First-principles data

Ca2HfZrGe2O10 in P-1; DFT-r2SCAN (remark: doubtful: the cell and its end members may not have kept one structure); alloy formation enthalpy from the C2/c parent compounds CaHfGeO5 and CaZrGeO5 -2.217 meV per atom